First-principles data

Within HISS, the (110) surface of La2O (P4/mmm) (10.2 Å film) (remark: doubtful: it includes the strain energy of another functional's geometry) is found to have a surface energy σ of 0.6 J/m2.
Within HSE06, MoS4Te4W3 (Cm, No. 8) is found to have a calculated band gap of 1.4 eV.
The (10-10) surface of Cu4Zn3Al2 (P-3m1) (10.8 Å film) was studied in HSE06 (remark: doubtful: it includes the strain energy of another functional's geometry), where its surface energy σ equals 1.3 J/m2.
A Ga atom occupying a Mo lattice site in ε-MoO3 (1 of 8 replaced) was studied in r2SCAN+rVV10, where its M_tot per cell equals 1 Bohr magnetons and its maximum site-projected spin moment equals 0.366 Bohr magnetons.
Within HSE06, the (100) surface of Ba2UCuO6 (I4/m) (8.5 Å film) (remark: doubtful) is found to have a calculated band gap of 0.0 eV.
Within rMS-RPBEl, Al4As4InP (Cm, No. 8) is found to have a calculated Eg^dir of 1.758 eV.
Within DD-RSH-CAM, AlNb2O8Y (C2, No. 5) is found to have a calculated band gap of 5.1 eV.
A Cr atom occupying a Mo lattice site (site 2 of 2) in Mo2S8TaV (Pmm2, No. 25) (1 of 4 replaced) was studied in r2SCAN+D3(BJ), where its unit-cell edge length a equals 3.211 Å, its b lattice parameter equals 12.12 Å, its c equals 5.560 Å, its average distance from the impurity site to the 6 nearest atoms equals 2.367 Å and its volume change per atom equals -0.211 %.
A Cd atom occupying an Ag lattice site in AgLaY4 (P4/mmm, No. 123) (1 of 4 replaced) was studied in mBEEF, where its electronic density of states near the Fermi level (within about 0.4 eV) equals 1.431 states/eV per atom.
A two-dimensional crystal of BiGaSb2Se6 (Cm, No. 8) (2L) was studied in BEEF-vdW (remark: doubtful), where its E_vac − E_VBM equals 5.8 eV.
Within HSE06, a neutral Rb vacancy in GaPRb (C2/m, No. 12) (36-atom host supercell, chemical potentials taken from the elemental phases) (remark: doubtful: it includes the strain energy of another functional's geometry) is found to have a formation enthalpy of 1.0 eV.
A Ni atom occupying a Rh lattice site in a sheet of AlCl6Rh (1 of 4 replaced) was studied in r2SCAN, where its unit-cell edge length a equals 5.967 Å, its thickness d from the bottommost to the topmost atom equals 2.678 Å, its average distance from the impurity site to the 6 nearest atoms equals 2.350 Å and its change in the in-plane area per atom equals -0.337 %.
A neutral Si vacancy in a sheet of AlPSSi (48-atom supercell) was studied in r2SCAN, where its M_tot per cell equals 2 Bohr magnetons and its maximum site-projected spin moment equals 0.199 Bohr magnetons.
B4NiZr (Cmmm, No. 65) was studied in WC, where its calculated band gap equals 0.0 eV.
A Si atom occupying a Ga lattice site in Cu9Ga2Sc (R-3m, No. 166) (1 of 8 replaced) was studied in r2SCAN, where its electronic density of states near the Fermi level (within about 0.4 eV) equals 0.454 states/eV per atom.
A Sn atom occupying a W lattice site in 2H-S2W (1 of 8 replaced) was studied in r2SCAN+rVV10, where its substitution energy E_sub equals 5.3 eV.
Within r2SCAN+rVV10, a Bi atom occupying a Ti lattice site (5-fold site) in bronze-phase O2Ti (1 of 12 replaced) is found to have a M_tot per cell of 1 Bohr magnetons and a maximum site-projected spin moment of 0.139 Bohr magnetons.
Within HSE06, a (010)-oriented Ag2BrCl surface (Fmm2, No. 42) (film 5.9 angstroms in thickness) is found to have a CBM depth below vacuum of 3.5 eV.
Within r2SCAN, Mo7W5 (C2/m, No. 12) is found to have an electronic density of states near the Fermi level (within about 0.4 eV) of 0.525 states/eV per atom.
Within PBEsol, a neutral Ge vacancy (next to 4 Cu and 4 Ta) in CuGe2Ta (P4/nmm, No. 129) (32-atom supercell) is found to have an electronic density of states near the Fermi level (within about 0.4 eV) of 0.289 states/eV per atom.
Within HSE06, a Sb atom occupying a Se lattice site in NpOSe (P4/nmm, No. 129) (1 of 8 replaced) is found to have a M_tot per cell of 25.7 Bohr magnetons and a maximum site-projected spin moment of 2.990 Bohr magnetons.
Within PBEsol, a (10-11)-oriented CrTa12 surface (R-3m, No. 166) (film 13.8 angstroms in thickness) is found to have a calculated band gap of 0.0 eV.
Within HISS, a slab model of the (110) surface of COTi2 (approximately 8 Å thick, with V on the outermost Ti sites) is found to have a maximum site-projected spin moment of 1.740 Bohr magnetons.
a (100)-oriented CuIr2Mg3 surface (Cmmm, No. 65) (film 4.3 angstroms in thickness) was studied in PET-MAD-S 1.6 (machine-learned potential), where its surface energy σ equals 1.4 J/m2.